{"compound": "Sc2BiTe", "space_group": "R-3m", "system": "(11-20) surface, 6.2 Å film", "method": "HSE06", "remark": "doubtful: it includes the strain energy of another functional's geometry", "surface energy [J m⁻²]": 0.84}
{"compound": "V8Mo3", "space_group": "C2/m, monoclinic", "system": "(001) facet, t_film = 11.3 Å", "method": "r²SCAN", "surface energy [J m⁻²]": 3.10}
{"compound": "VNiGa", "space_group": "P6_3/mmc, hexagonal", "system": "(10-10) facet, t_film = 10.7 Å", "method": "r²SCAN", "surface energy [J m⁻²]": 2.13}
{"compound": "Li2RaSiS4", "space_group": "I-42m, tetragonal", "system": "(100) facet, t_film = 16.5 Å", "method": "PET-MAD-S 1.6 (machine-learned potential)", "surface energy [J m⁻²]": 0.49}
{"compound": "ThSi2-type YSi2", "space_group": "I41/amd", "system": "(110) surface, 11.1 Å film", "method": "rev-vdW-DF2", "remark": "doubtful: it includes the strain energy of another functional's geometry", "surface energy [J m⁻²]": 0.94}
{"compound": "ZrTi2Ni9", "space_group": "R-3m, rhombohedral", "system": "(0001) facet, t_film = 12.5 Å", "method": "EAM (force field)", "surface energy [J m⁻²]": 1.76}
{"compound": "TaCo5", "space_group": "Cmmm, orthorhombic", "system": "(100) facet, t_film = 3.6 Å", "method": "PET-OMat-S (machine-learned potential)", "surface energy [J m⁻²]": 2.60}
{"compound": "CaMgGe", "space_group": "Pnma", "system": "(001) surface, 4.1 Å film", "method": "r2SCAN+rVV10", "surface energy [J m⁻²]": 0.87}